Ru2AlP (ruthenium aluminum phosphide) (space group P4/mmm) was studied in DFT-r2SCAN, where its computed band gap equals 0.0 eV.
Within DFT-r2SCAN, RbCaSbI6 (space group P312) is found to have a formation energy of -1.3 eV per atom.